Within PET-OMat-S (machine-learned potential), MoPt₂Cu in P4/mmm, No. 123 is found to have an elastic constant C44 of 109.8 GPa, a Poisson's ratio (Hill average) of 0.303, a longitudinal speed of sound in a polycrystal of 4.614 km/s, a transverse speed of sound in a polycrystal of 2.454 km/s and an elastic Debye temperature of 334.1 K.

An Au-for-Hg substitution in Cu₂HgSiS₄ in Pmn2₁, No. 31 (1 out of 4) was studied in PBEsol, where its substitution energy equals 0.68 eV.

Within r2SCAN+rVV10, a neutral Co vacancy (site 5 of 6) in Co3Cu2 in Cm (30-atom cell, Cu-rich) (remark: doubtful: it includes the strain energy of another functional's geometry) is found to have a formation energy of 1.60 eV.

A neutral O-site vacancy in Ba₃NiN₂O in P4/mmm, No. 123 (28-atom cell, chemical potentials of the pure elements) was studied in PBEsol, where its formation energy equals 5.26 eV.

the (010) Ca₂PdAu surface in P2₁/m, No. 11 (slab thickness = 8.9 Å) was studied in PBEsol, where its work function equals 3.12 eV.

A neutral S-site vacancy (5-fold site) in LiSbS₂ in R-3, No. 148 (48-atom cell, chemical potentials of the pure elements) was studied in r²SCAN, where its formation energy equals 1.78 eV.

Ca₃Mn₆S₂I₁₆ in Cm, No. 8 (middle impurity pair) was studied in rVV10, where its calculated widest gap near the Fermi level equals 0.647 eV and its calculated gap between filled and empty levels equals 0.000 eV.

A neutral Te antisite on the Cd site (next to 1 S and 3 Te) in Cd₂Zn₂STe₃ in Pm, No. 6 (32-atom cell, chemical potentials of the pure elements) was studied in mBEEF (remark: doubtful: it includes the strain energy of another functional's geometry), where its formation energy equals 3.07 eV.

Within DD-RSH-CAM, Hf₄SnS₃Se₇ in P3m1, No. 156 is found to have a calculated widest gap near the Fermi level of 1.074 eV and a calculated gap between filled and empty levels of 1.074 eV.

Within rev-vdW-DF2, a two-dimensional structure of ScSb₃Se₄Te₂ in Cm, No. 8 (2-layer) (remark: doubtful: the gap is so narrow that the bands may be crossed or inverted) is found to have a calculated smallest direct gap of 0.272 eV.

Within MACE-MPA-0 (machine-learned potential), MgZr₄Cu in P4/mmm, No. 123 is found to have an elastic constant C44 of 51.03 GPa, a Poisson's ratio (Hill average) of 0.293, a longitudinal speed of sound in a polycrystal of 4.379 km/s, a transverse speed of sound in a polycrystal of 2.369 km/s and an elastic Debye temperature of 283.9 K.

A neutral C antisite on the S site in Hf₄C₃S in P6₃/mmc, No. 194 (simulation box of 48 atoms) was studied in PBEsol, where its density of states within about 0.4 eV of the Fermi level equals 0.191 states/eV per atom.

Within PBEsol, SrGeN₂ in P2₁/c, No. 14 is found to have a calculated widest gap near the Fermi level of 2.645 eV and a calculated gap between filled and empty levels of 2.645 eV.

Within PET-MAD-S 1.6 (machine-learned potential), the (010) surface of Y2PdAuAl4 in Amm2 (8.7 Å film) is found to have a surface energy of 1.49 J/m2.

Within HSE06, the (11-20) CuTiGe surface in P6₃mc, No. 186 (slab thickness = 6.1 Å) is found to have a calculated band gap of 0.00 eV.

The (11-20) surface of In4AlP4Sb in Cm (4.2 Å film) was studied in r²SCAN, where its ionization energy equals 5.61 eV.

the (11-20) Ti₃Cu₄Al₂ surface in P-3m1, No. 164 (slab thickness = 4.2 Å) was studied in HSE06, where its net magnetic moment equals 0.48 μB/atom.

A neutral Ti vacancy in TiN3Cl3 in P-1 (28-atom cell) was studied in LDA (remark: doubtful: the moment doesn't fit the electron count, so bands are partly filled on this k-mesh), where its net spin moment of the cell equals 0.986 μB and its largest spin moment on one atom equals 0.292 μB.

Within r2SCAN+SOC, the (001) NbCuSn surface in Pnma, No. 62 (slab thickness = 11.8 Å) (remark: doubtful: it includes the strain energy of another functional's geometry) is found to have a surface energy of 1.57 J/m2.

Within PET-OMat-S (machine-learned potential), a neutral Al antisite on the Mo site in Mo₂Zn₉Al₃ in P-3m1, No. 164 (42-atom cell, chemical potentials of the pure elements) is found to have a formation energy of 2.12 eV.

Within r2SCAN+D3(BJ)-ATM, a (001)-oriented surface of KAt (potassium astatide) in Fm-3m, No. 225 (slab thickness = 14.4 Å) is found to have an ionization energy of 5.68 eV.

Ag₄Zn₈Ga in Pmm2, No. 25 was studied in HSE06, where its density of states within about 0.4 eV of the Fermi level equals 0.222 states/eV per atom.

Within HSE06, BeAg₂SiSe₄ in I-4, No. 82 is found to have a calculated widest gap near the Fermi level of 2.444 eV and a calculated gap between filled and empty levels of 2.444 eV.

Within r²SCAN, Ti₁₁PbAu₄ in Immm, No. 71 (two dopants in close proximity) (remark: doubtful) is found to have an interaction energy of the pair (negative for attraction) of 0.234 eV.

Within LDA, the (110) RbAuC₂ surface in P4/mmm, No. 123 (slab thickness = 12.6 Å) (remark: doubtful: it includes the strain energy of another functional's geometry) is found to have a surface energy of 0.27 J/m2.

Within rVV10, a two-dimensional structure of CBiO₃ in R-3m, No. 166 (2-layer) is found to have an ionization energy of 5.50 eV.

A Hg-for-Ga substitution in GaAl₃PAs₃ in Pmm2, No. 25 (1 out of 4) was studied in WC (remark: doubtful: it includes the strain energy of another functional's geometry), where its substitution energy equals 1.56 eV.

Within HSE06, the (100) surface of Ta4NbGe3 in I4/mcm (10.1 Å film) is found to have a density of states within about 0.2 eV of the Fermi level of 0.556 states/eV per atom.

Within rVV10, In₄S₃Se₃ in Pm, No. 6 is found to have a formation energy of -0.52 eV/atom.

A Sb-for-Si substitution in monoclinic Pt₃Si (1 out of 8) was studied in r²SCAN, where its density of states within about 0.4 eV of the Fermi level equals 0.309 states/eV per atom.

Within PBEsol, a (110)-oriented film of Ce₄N₂Se₃ (slab thickness of about 8 Å) is found to have a net magnetic moment of 0.38 μB/atom.

A Lu-for-Nb substitution in NbTe₄ (niobium tetratelluride) in C2/c, No. 15 (1 out of 6) was studied in PBEsol, where its lattice constant a equals 9.198 Å, its lattice constant b equals 9.219 Å, its lattice constant c equals 6.856 Å, its mean distance from the doped site to its 8 nearest neighbours equals 2.994 Å and its change in volume per atom equals 1.480 %.